monoclinic SrS4 [C2/c]
functional: DFT (PBEsol)
mean atomic volume: 21.4 A^3/atom

rhombohedral Lu2Sc3AgSe8 [R3m]
functional: HSE06 hybrid DFT
mean atomic volume: 26.5 A^3/atom